Computed values

r2SCAN predicts that TaNb3As4 (C2) has a Nb–neighbour distance averaged over the 6 closest atoms of 2.625 Å and a Ta–neighbour distance averaged over the 6 closest atoms of 2.623 Å.
r2SCAN gives Nb2SrO6 (C2/m) a Nb–neighbour distance averaged over the 6 closest atoms of 2.027 Å.